Relaxed structures from a DFT study of these cases:
- a 2-atom Pd cluster on Si(111), with one CH3 on each top Si atom
- a single Pd adatom on Si(111), with one CH3 on each top Si atom
- a 3-atom Pd cluster on Si(111), with one CH3 on each top Si atom
- a 4-atom Pd cluster on Si(111), with one CH3 on each top Si atom
- a 5-atom Pd cluster on Si(111), with one CH3 on each top Si atom
- a 6-atom Pd cluster on Si(111), with one CH3 on each top Si atom

They can include metastable forms and reference structures, such as a clean host or a free molecule. Learned potentials proposed many of the starting structures, and made any amorphous part.

A slab (C9H36Pd5Si54), relaxed in r2SCAN+rVV10 with the first 27 atoms held:
104
Lattice="11.531 0 0 -5.7655 9.9861 0 0 0 29.4" pbc="T T F"
H 1.919 1.111 2
H 5.762 1.111 2
H 9.606 1.111 2
H -0.003 4.44 2
H 3.841 4.44 2
H 7.684 4.44 2
H -1.925 7.769 2
H 1.919 7.769 2
H 5.762 7.769 2
Si 1.919 1.111 3.496
Si 5.762 1.111 3.496
Si 9.606 1.111 3.496
Si -0.003 4.44 3.496
Si 3.841 4.44 3.496
Si 7.684 4.44 3.496
Si -1.925 7.769 3.496
Si 1.919 7.769 3.496
Si 5.762 7.769 3.496
Si 3.841 0.002 4.28
Si 7.684 0.002 4.28
Si 11.528 0.002 4.28
Si 1.919 3.33 4.28
Si 5.762 3.33 4.28
Si 9.606 3.33 4.28
Si -0.003 6.659 4.28
Si 3.841 6.659 4.28
Si 7.684 6.659 4.28
Si 7.756 0.022 6.605
Si 3.931 0.07 6.627
Si -1.892 3.276 6.619
Si 1.904 3.348 6.632
Si 5.764 3.299 6.616
Si 3.793 6.621 6.633
Si 7.674 6.611 6.628
Si -0.013 6.654 6.627
Si -5.726 9.969 6.656
Si 7.697 2.22 7.381
Si 3.826 2.277 7.432
Si -1.954 5.453 7.416
Si 5.703 5.474 7.415
Si 3.82 8.846 7.443
Si -3.707 8.885 7.389
Si 0.111 8.938 7.387
Si 0.019 2.208 7.452
Si 1.875 5.547 7.454
Pd 5.885 7.745 8.349
Pd -1.478 7.539 8.534
Si 7.662 2.215 9.705
Si -0.069 2.315 9.81
Si 3.847 2.351 9.789
Si 5.644 5.406 9.834
Si 1.852 5.524 9.818
Si 3.611 8.842 9.85
Si 0.231 8.955 9.816
Si -1.915 5.407 9.866
Si -3.851 8.87 9.895
Pd -1.869 9.958 10.039
Pd 5.687 9.938 10.159
Pd 7.615 6.656 10.416
Si 5.833 1.239 10.67
Si 9.441 1.154 10.678
Si 1.899 1.296 10.733
Si 7.627 4.27 10.696
Si -0.02 4.432 10.702
Si 3.739 4.458 10.681
Si 1.86 7.667 10.734
Si 5.397 7.588 10.911
Si -1.765 7.673 10.942
C 5.834 1.213 12.573
C 9.445 1.189 12.583
C 1.921 1.29 12.638
C 7.632 4.245 12.605
C 0.002 4.406 12.598
C 3.768 4.439 12.576
C 1.912 7.692 12.624
C -1.654 7.713 12.84
C 5.513 7.678 12.817
H 6.378 0.338 12.936
H 10.015 0.332 12.948
H 4.803 1.124 12.922
H 4.39 3.62 12.94
H 2.365 0.352 12.981
H 8.443 1.141 13.009
H 0.905 1.341 13.034
H 6.275 2.101 13.023
H 9.935 2.09 12.957
H 8.136 3.376 13.027
H 0.601 3.577 12.974
H -1.012 4.3 12.986
H 2.765 4.318 12.985
H 6.611 4.275 12.989
H 8.139 5.144 12.963
H 0.422 5.333 12.99
H 4.179 5.375 12.957
H 2.575 6.914 13.003
H 0.92 7.528 13.042
H 2.276 8.658 12.979
H 2.503 2.11 13.062
H 6.187 8.492 13.089
H -1.267 6.779 13.249
H 5.925 6.751 13.222
H -2.664 7.856 13.229
H -1.034 8.541 13.184
H 4.544 7.867 13.28

A slab (C9H36Pd5Si54), relaxed in PBEsol with the first 27 atoms held:
104
Lattice="11.531 0 0 -5.7655 9.9861 0 0 0 29.4" pbc="T T F"
H 1.919 1.111 2
H 5.762 1.111 2
H 9.606 1.111 2
H -0.003 4.44 2
H 3.841 4.44 2
H 7.684 4.44 2
H -1.925 7.769 2
H 1.919 7.769 2
H 5.762 7.769 2
Si 1.919 1.111 3.496
Si 5.762 1.111 3.496
Si 9.606 1.111 3.496
Si -0.003 4.44 3.496
Si 3.841 4.44 3.496
Si 7.684 4.44 3.496
Si -1.925 7.769 3.496
Si 1.919 7.769 3.496
Si 5.762 7.769 3.496
Si 3.841 0.002 4.28
Si 7.684 0.002 4.28
Si 11.528 0.002 4.28
Si 1.919 3.33 4.28
Si 5.762 3.33 4.28
Si 9.606 3.33 4.28
Si -0.003 6.659 4.28
Si 3.841 6.659 4.28
Si 7.684 6.659 4.28
Si 7.802 0.034 6.588
Si 3.979 0.093 6.618
Si -1.881 3.275 6.618
Si 1.898 3.342 6.627
Si 5.773 3.298 6.61
Si 3.786 6.61 6.634
Si 7.682 6.616 6.631
Si -0.011 6.652 6.623
Si -5.677 9.942 6.666
Si 0.153 8.954 7.35
Si 0.022 2.187 7.445
Si 7.704 2.224 7.375
Si 3.827 2.292 7.423
Si -1.965 5.454 7.426
Si 1.865 5.535 7.45
Si 5.694 5.466 7.415
Si 3.832 8.831 7.448
Si -3.617 8.878 7.404
Pd 5.938 7.763 8.259
Pd -1.339 7.503 8.578
Si 7.635 2.208 9.699
Si 0.297 9.044 9.747
Si -0.099 2.307 9.796
Si 3.801 2.34 9.774
Si 5.578 5.381 9.818
Si 1.789 5.505 9.813
Si 3.524 8.836 9.832
Si -1.982 5.416 9.864
Si -3.891 8.85 9.887
Pd -1.878 9.917 9.944
Pd 5.631 9.925 10.04
Pd 7.509 6.638 10.46
Si 9.409 1.131 10.676
Si 1.862 1.251 10.7
Si 5.774 1.26 10.66
Si 7.563 4.26 10.696
Si -0.085 4.42 10.704
Si 3.671 4.443 10.688
Si 1.787 7.641 10.742
Si 5.3 7.585 10.867
Si -1.875 7.674 10.915
C 5.782 1.208 12.56
C 9.412 1.167 12.578
C 1.893 1.264 12.604
C 7.588 4.205 12.605
C -0.039 4.37 12.6
C 3.722 4.429 12.582
C 1.875 7.672 12.631
C -1.605 7.725 12.791
C 5.422 7.708 12.774
H 6.357 0.337 12.913
H 9.997 0.311 12.948
H 4.745 1.089 12.912
H 4.372 3.617 12.943
H 2.375 0.341 12.963
H 8.396 1.104 12.998
H 0.865 1.285 13.001
H 2.451 2.121 13.014
H 6.209 2.114 13.014
H 9.889 2.086 12.955
H 8.101 3.318 13.006
H 0.588 3.54 12.956
H -1.056 4.235 13
H 6.56 4.229 12.999
H 2.715 4.287 13.002
H 8.102 5.106 12.976
H 0.371 5.309 13.003
H 4.12 5.385 12.956
H 2.595 6.922 12.992
H 6.139 8.502 13.034
H 2.198 8.666 12.981
H 0.894 7.451 13.072
H -0.929 8.541 13.082
H -1.221 6.769 13.178
H 5.791 6.763 13.204
H 4.45 7.955 13.228
H -2.589 7.907 13.254

A slab (C9H36Pd5Si54), relaxed in rev-vdW-DF2 with the first 27 atoms held:
104
Lattice="11.531 0 0 -5.7655 9.9861 0 0 0 29.4" pbc="T T F"
H 1.919 1.111 2
H 5.762 1.111 2
H 9.606 1.111 2
H -0.003 4.44 2
H 3.841 4.44 2
H 7.684 4.44 2
H -1.925 7.769 2
H 1.919 7.769 2
H 5.762 7.769 2
Si 1.919 1.111 3.496
Si 5.762 1.111 3.496
Si 9.606 1.111 3.496
Si -0.003 4.44 3.496
Si 3.841 4.44 3.496
Si 7.684 4.44 3.496
Si -1.925 7.769 3.496
Si 1.919 7.769 3.496
Si 5.762 7.769 3.496
Si 3.841 0.002 4.28
Si 7.684 0.002 4.28
Si 11.528 0.002 4.28
Si 1.919 3.33 4.28
Si 5.762 3.33 4.28
Si 9.606 3.33 4.28
Si -0.003 6.659 4.28
Si 3.841 6.659 4.28
Si 7.684 6.659 4.28
Si 3.828 0.022 6.633
Si 5.742 3.238 6.627
Si 1.892 3.34 6.642
Si 9.577 3.297 6.636
Si 3.839 6.623 6.644
Si 7.701 6.599 6.645
Si 1.88 9.961 6.612
Si 11.504 0.009 6.655
Si -0.018 6.627 6.651
Si 7.672 2.167 7.432
Si 5.774 5.412 7.401
Si -3.833 8.849 7.384
Si -0.022 8.92 7.417
Si 3.774 8.877 7.437
Si -0.022 2.231 7.453
Si 3.794 2.236 7.458
Si -1.915 5.492 7.46
Si 1.916 5.541 7.46
Pd 5.547 7.528 8.512
Pd -0.135 7.312 9.287
Si 0.771 9.591 9.655
Si 7.699 2.165 9.788
Si -0.059 2.264 9.824
Si 3.761 2.409 9.825
Si -1.876 5.482 9.837
Si 1.819 5.568 9.837
Si -3.672 8.883 9.761
Si 5.702 5.297 9.86
Si 3.626 8.825 9.886
Pd -1.588 9.923 10.017
Pd 5.789 9.835 10.078
Pd 7.56 6.685 10.476
Si 9.533 1.118 10.734
Si 1.957 1.201 10.726
Si 7.708 4.275 10.724
Si -0.013 4.388 10.708
Si 3.716 4.549 10.729
Si 1.803 7.757 10.76
Si 5.728 1.553 10.868
Si -1.819 7.728 10.915
Si 5.374 7.543 11.036
C 1.971 1.175 12.637
C 9.543 1.151 12.647
C 7.723 4.262 12.644
C 0 4.388 12.615
C 3.738 4.473 12.632
C 1.828 7.758 12.661
C 5.776 1.351 12.764
C -1.743 7.718 12.824
H 2.426 0.236 12.986
H 10.144 0.308 13.015
H 6.354 0.446 13.006
H 0.946 1.223 13.031
H 9.992 2.076 13.032
H 0.631 3.574 12.997
H 4.412 3.678 12.979
H -1.016 4.252 13.013
H 2.734 4.281 13.035
H 6.696 4.328 13.034
H 8.264 5.15 13.002
H 0.396 5.339 12.999
H 4.095 5.426 13.046
H 2.506 6.98 13.04
C 5.515 7.694 12.95
H 2.18 8.732 13.032
H 8.528 1.06 13.062
H 4.751 1.196 13.13
H 2.549 2.009 13.059
H 8.201 3.369 13.067
H 0.828 7.572 13.071
H -1.395 6.753 13.22
H -2.755 7.897 13.216
H -1.087 8.518 13.196
H 6.21 8.513 13.189
H 6.218 2.201 13.296
H 5.921 6.766 13.379
H 4.543 7.913 13.415

A slab (C9H36Pd6Si54), relaxed in r2SCAN+rVV10 with the first 27 atoms held:
105
Lattice="11.531 0 0 -5.7655 9.9861 0 0 0 29.4" pbc="T T F"
H 1.919 1.111 2
H 5.762 1.111 2
H 9.606 1.111 2
H -0.003 4.44 2
H 3.841 4.44 2
H 7.684 4.44 2
H -1.925 7.769 2
H 1.919 7.769 2
H 5.762 7.769 2
Si 1.919 1.111 3.496
Si 5.762 1.111 3.496
Si 9.606 1.111 3.496
Si -0.003 4.44 3.496
Si 3.841 4.44 3.496
Si 7.684 4.44 3.496
Si -1.925 7.769 3.496
Si 1.919 7.769 3.496
Si 5.762 7.769 3.496
Si 3.841 0.002 4.28
Si 7.684 0.002 4.28
Si 11.528 0.002 4.28
Si 1.919 3.33 4.28
Si 5.762 3.33 4.28
Si 9.606 3.33 4.28
Si -0.003 6.659 4.28
Si 3.841 6.659 4.28
Si 7.684 6.659 4.28
Si 3.881 0.024 6.644
Si 7.662 0.072 6.634
Si 11.439 0.089 6.621
Si 1.97 3.303 6.64
Si 5.812 3.3 6.616
Si -3.702 6.683 6.579
Si 3.82 6.697 6.611
Si -1.87 3.376 6.651
Si 0.112 6.631 6.66
Si 5.816 5.633 7.155
Si -3.925 8.949 7.193
Si 3.774 8.913 7.367
Si 3.871 2.209 7.492
Si 0.034 2.269 7.463
Si 7.751 2.272 7.487
Si 2.002 5.489 7.48
Si -1.812 5.59 7.505
Si 0.076 8.832 7.464
Pd -2.088 8.418 8.595
Pd 6.797 7.287 8.746
Pd 7.814 4.663 8.754
Pd 5.153 4.133 8.869
Si 3.687 8.898 9.692
Si 0.122 2.146 9.822
Si 3.942 2.083 9.903
Si 7.791 2.162 9.915
Si 2.029 5.399 9.86
Si 0.136 8.76 9.886
Pd 4.287 6.615 10.004
Pd 5.915 9.651 9.961
Si -1.78 5.438 10.072
Si -3.505 8.697 10.553
Si 5.885 0.986 10.655
Si 9.7 1.04 10.657
Si 0.155 4.295 10.692
Si 6.185 5.351 10.722
Si 2.009 7.609 10.68
Si 2.065 1.057 10.828
Si 3.882 4.265 10.931
Si -1.568 7.567 11.051
Si 8.075 4.131 11.209
Si 6.128 7.586 11.361
C 5.851 0.997 12.557
C 9.696 0.998 12.557
C 0.246 4.34 12.589
C 2.085 7.718 12.572
C 1.99 1.236 12.725
C 3.834 4.245 12.835
H 10.146 0.069 12.907
H 4.846 0.768 12.92
H 6.134 1.978 12.942
H 0.806 5.218 12.914
H 2.594 8.634 12.875
H 6.538 0.257 12.971
H 8.688 1.077 12.966
H 10.289 1.823 12.954
H 0.739 3.455 12.988
H -0.751 4.398 13.021
H 2.65 6.873 12.969
C -1.409 7.517 12.95
H 1.096 7.716 13.025
H 0.956 1.154 13.067
H 2.411 2.164 13.102
C 8.23 4.039 13.105
H 2.545 0.407 13.171
H 4.418 3.405 13.215
H 2.822 4.168 13.23
H 4.281 5.166 13.211
C 5.801 7.822 13.22
H -0.731 6.747 13.313
H -2.409 7.31 13.34
H -1.091 8.485 13.341
H 9.001 3.367 13.474
H 7.269 3.728 13.519
H 8.437 5.049 13.467
H 4.741 7.768 13.469
H 6.196 8.778 13.571
H 6.314 7.022 13.762

A slab (C9H36Pd6Si54), relaxed in r2SCAN+rVV10 with the first 27 atoms held:
105
Lattice="11.531 0 0 -5.7655 9.9861 0 0 0 29.4" pbc="T T F"
H 1.919 1.111 2
H 5.762 1.111 2
H 9.606 1.111 2
H -0.003 4.44 2
H 3.841 4.44 2
H 7.684 4.44 2
H -1.925 7.769 2
H 1.919 7.769 2
H 5.762 7.769 2
Si 1.919 1.111 3.496
Si 5.762 1.111 3.496
Si 9.606 1.111 3.496
Si -0.003 4.44 3.496
Si 3.841 4.44 3.496
Si 7.684 4.44 3.496
Si -1.925 7.769 3.496
Si 1.919 7.769 3.496
Si 5.762 7.769 3.496
Si 3.841 0.002 4.28
Si 7.684 0.002 4.28
Si 11.528 0.002 4.28
Si 1.919 3.33 4.28
Si 5.762 3.33 4.28
Si 9.606 3.33 4.28
Si -0.003 6.659 4.28
Si 3.841 6.659 4.28
Si 7.684 6.659 4.28
Si 3.712 2.156 6.317
Si 7.748 -0.001 6.634
Si 5.802 3.356 6.607
Si 9.523 3.364 6.613
Si 1.728 3.462 6.61
Si 7.67 6.571 6.615
Si 0.011 6.675 6.639
Si 3.869 6.716 6.635
Si -1.912 9.767 6.61
Si 0.039 0.024 6.662
Si -0.135 2.297 7.429
Si -1.903 5.563 7.428
Si -3.847 8.726 7.434
Si 7.675 2.199 7.464
Si 5.738 5.554 7.467
Si 1.948 5.668 7.486
Si 0.111 8.855 7.486
Si 3.892 8.908 7.462
Pd 2.069 1.196 7.98
Pd 5.224 1.347 8.054
Pd 3.772 3.865 8.054
Si 7.733 2.225 9.833
Si -0.235 2.477 9.778
Si -1.906 5.556 9.78
Si 5.791 5.584 9.836
Si -3.74 8.539 9.783
Si 3.874 8.895 9.833
Si 1.966 5.716 9.867
Si 0.173 8.822 9.866
Pd 0.271 0.155 9.966
Pd 3.843 0.065 10.094
Si 4.18 2.414 10.114
Pd 1.975 3.298 10.097
Si 7.713 4.454 10.595
Si 9.611 1.15 10.721
Si 0.009 4.639 10.738
Si -1.753 7.673 10.737
Si 5.795 7.746 10.722
Si 2.048 7.834 10.773
Si 5.988 1.082 10.861
Si 3.948 4.62 10.88
Si 2.052 1.183 11.155
C 7.696 4.449 12.498
C 9.605 1.141 12.62
C -0.072 4.555 12.634
C -1.837 7.639 12.636
C 5.81 7.752 12.62
C 2.029 7.833 12.667
C 6.005 1.058 12.766
C 3.916 4.687 12.781
H -0.593 3.646 12.943
H 7.027 3.669 12.867
H 8.692 4.264 12.903
H 7.344 5.406 12.887
H 9.085 0.263 13.006
C 1.875 1.093 13.042
H 10.632 1.109 12.988
H 9.118 2.029 13.025
H 0.943 4.505 13.033
H -2.386 6.774 13.011
H 5.253 6.915 13.039
H 1.448 6.984 13.034
H 6.837 7.694 12.986
H -2.333 8.547 12.983
H 1.573 8.747 13.047
H 5.375 8.682 12.992
H 5.445 0.192 13.125
H 5.5 1.954 13.133
H 3.347 3.826 13.139
H -0.581 5.408 13.079
H -0.835 7.623 13.069
H 3.039 7.76 13.072
H 7.009 1.031 13.188
H 4.925 4.627 13.192
H 3.439 5.59 13.162
H 1.525 0.115 13.378
H 1.18 1.854 13.405
H 2.85 1.283 13.499
